Computed values

Calculations on an isolated slab with 8 metal-atom layers built from bulk ferroelectric Pca21 Hf0.5Zr0.5O2 in the (011) orientation (polar axis c, Hf and Zr in alternate planes, with 1 × (3 O replaced by 2 N) on each face per 37 Å² cell) with PBEsol on r2SCAN+rVV10 geometries (remark: not checked against measurements; includes the effect of the field from its faces' net charge; rough, as the bare film leaves this phase) yield a reaction energy per 3 O replaced by 2 N in the bare film, consuming NH3 and releasing H2O (negative if favorable) of 4.568 eV.
With HSE06 on r2SCAN+rVV10 geometries, we obtain for an isolated slab with 6 metal-atom layers built from bulk ferroelectric Pca21 HfO2 in the (001) orientation (polar axis c, with 2 NH3 taken up on each face per 26 Å² cell, faces named by its polarization as cut) (remark: not checked against measurements; the film left that phase as it relaxed, and what it became depends on the search; rough, as the bare film leaves this phase) a total-energy change on adsorption per NH3 added to the pristine slab (negative if stabilizing) of -0.656 eV.
Calculations on an isolated slab with 6 metal-atom layers built from bulk non-polar Pbcn ZrO2 in the (001) orientation (indexed on a 5.0 × 5.6 × 5.2 Å cell, with 1 H2O taken up on each face per 28 Å² cell) with PBEsol on r2SCAN+rVV10 geometries (remark: the same calculation in r2SCAN+rVV10 missed its lab check; the Pbcn crystal isn't quite a minimum; it may have no barrier to the lower form; rough, as the bare film leaves this phase; only metastable) yield a total-energy change on adsorption per H2O added to the pristine slab (negative if stabilizing) of -1.141 eV.